Calculated properties

formula & space group & case & method & largest local magnetic moment (spin contribution) [Bohr magnetons] \\
\hline
marcasite-type iron diselenide & Pnnm & neutral selenium self-interstitial (Se$_{i}$), 24-atom cell & DFT-PBE & 0.794 \\